- amorphous Si3N4 with 4.3 NH2 and 4.3 NH per nm², tricarbonyl(trimethylenemethane)ruthenium adsorbed on a full inhibitor layer of phenol (bound by phenol → C6H5O* + H*; 1.7 per nm²), less one molecule per cell,, 1.16 nm² cell: ωB97M-V//r2SCAN+rVV10 (remark: not checked against measurements; one patch of a glass that a learned potential made; the slab has a lower form) molecular adsorption energy (negative if bound) -0.82 eV
- a-HfO2 with an OH site density of 6.7 sites/nm², diethylzinc adsorbed on a full inhibitor layer of butanethiol (bound by BuSH + OH* → C4H9S* + H2O; 3.3 per nm²), less one molecule per cell,, 1.19 nm² surface unit cell: HSE06-D3(BJ)//r2SCAN+rVV10 (remark: not checked against measurements; one patch of a glass that a learned potential made) molecular adsorption energy (negative if bound) -0.78 eV
- bare TiN(100), diethylzinc adsorbed on a full inhibitor layer of butanethiol (bound by BuSH → C4H9S* + ½ H2; 5.6 per nm²), 1.78 nm² cell: r2SCAN+rVV10 (remark: not checked against measurements; its electronic state is in doubt; the reference layer relaxed to a lower form) molecular adsorption energy (negative if bound) -0.42 eV
- bare (110) face of tungsten, methoxo(methyl)bis(methylcyclopentadienyl)hafnium adsorbed on a full inhibitor layer of butanethiol (bound by BuSH → C4H9S* + ½ H2; 6.1 per nm²), 1.48 nm² surface unit cell: optB88-vdW//r2SCAN+rVV10 (remark: not checked against measurements) molecular adsorption energy (negative if bound) -0.76 eV
- a-SiO2 with an OH site density of 4.1 sites/nm², (cyclopentadienyl)tris(dimethylamido)hafnium adsorbed on a full inhibitor layer of CF3COOH (bound by CF3COOH + OH* → C2O2F3* + H2O; 3.4 per nm²), less one molecule per cell,, 1.45 nm² surface unit cell: rev-vdW-DF2//r2SCAN+rVV10 (remark: not checked against measurements; one patch of a glass that a learned potential made; the slab has a lower form) molecular adsorption energy (negative if bound) -0.66 eV
- bare (0001) face of ruthenium, tetrakis(dimethylamido)hafnium adsorbed on a full inhibitor layer of benzenethiol (bound by PhSH → C6H5S* + ½ H2; 1.9 per nm²), 1.57 nm² surface unit cell: rev-vdW-DF2//r2SCAN+rVV10 (remark: not checked against measurements) molecular adsorption energy (negative if bound) -0.73 eV
- bare (111) face of copper, (2,4-dimethylpentadienyl)(ethylcyclopentadienyl)ruthenium adsorbed on a full inhibitor layer of 3-hexyne (bound by hexyne → C6H9* + ½ H2; 2.7 per nm²), 1.48 nm² surface unit cell: optB88-vdW//r2SCAN+rVV10 (remark: not checked against measurements) molecular adsorption energy (negative if bound) -0.83 eV